First-principles data

## Ni3 Rh2 (Immm), biaxially strained by -0.75% in the (001) plane
DFT-PBEsol results
remark: doubtful
net magnetic moment μ: 0.19 μ_B/atom

## Co2 Pt1 (Cmcm), uniaxial strain ∥ [100]: -2.4%
DFT (LDA) results
net magnetic moment μ: 1.25 μ_B/atom

## F12 Fe1 Ge2 Mn3 (C2), at the lattice parameters of Mn₃FeSn₂F₁₂
hybrid DFT (HSE06) results
net magnetic moment μ: 1.06 μ_B/atom

## Co1 La1 (P6₃/mmc), biaxially strained by -0.5% in the (0001) plane
PBEsol+SOC results
remark: doubtful
net magnetic moment μ: 0.26 μ_B/atom